Computed values

Compound; Symmetry; Case; Method; Remark; E_vac − E_F [eV]
orthorhombic Fe₅CoPt₄; Pmmm; (110) face, 8.6 Å film; vdW-DF2; -; 5.37
trigonal ordered Ga₀.₅Al₀.₅As; P3̄m1; (112̄0) face, 9.4 Å film; SCAN+rVV10; doubtful: the cell's symmetry or starting geometry may have kept it from a lower structure; 5.37
tetragonal Mn₂Fe₃Pt₂Ni₃; P4mm; (110) face, 7.3 Å film; r2SCAN meta-GGA; not the ground state; 4.60
TaRh2Zn; I4/mmm; (100) surface, 10.2 Å film; HSE06 hybrid DFT; -; 4.49